DFT results

HSE06+D3(BJ) run on regular Hf-O bond near the interface of amorphous HfO2 on monolayer WSe2, 2.4 Å into the amorphous HfO2 from interface 1, total charge 0, reaction: Hf-O + HF → Hf-F + H-O (remark: one path at one site in one model; not checked against measurements) finished: energy of the initial state with respect to the neutral site plus free HF = -0.64 eV, transition-state energy, E_TS, with the bare neutral site and HF in the gas phase as the energy zero = 0.41 eV, relative energy of the final state (zero: separated neutral site and HF gas molecule) = -0.86 eV
RPBE run on O-site vacancy near the SiO2 (nitrided)/SiC (4H, polar faces) interface, 2.1 Å into the amorphous SiO2 from interface 1, the Si face, (0001), of 4H-SiC against nitrided SiO2, total charge 0, reaction: Si-Si + HF → Si-F + H-Si (remark: one path at one site in one model; an end point may not be fully relaxed; not checked against measurements) finished: energy of the initial state with respect to the neutral site plus free HF = -0.08 eV, transition-state energy, E_TS, with the bare neutral site and HF in the gas phase as the energy zero = 0.88 eV, relative energy of the final state (zero: separated neutral site and HF gas molecule) = -2.00 eV
RPBE run on pristine Si-O bond near the interface of a monoclinic HfO2(001) layer on amorphous SiO2, 0.6 Å into the amorphous SiO2 from interface 1, total charge 0, reaction: Si-O + HF → Si-F + H-O (remark: one path at one site in one model; the bonds that change differ from those named; an end point may not be fully relaxed; not checked against measurements) finished: energy of the initial state with respect to the neutral site plus free HF = -0.08 eV, transition-state energy, E_TS, with the bare neutral site and HF in the gas phase as the energy zero = 1.74 eV